First-principles data

Task: estimate the DFT (PBEsol) result for orthorhombic ordered Ta0.5Nb0.5Al3 in Cmmm, orthorhombic.
Answer: Debye temperature from elastic constants 573.8 K

Task: estimate the DFT (PBEsol) result for BaTiP2 in R-3m (on the lattice of BaHfP2).
Answer: Debye temperature from elastic constants 325.5 K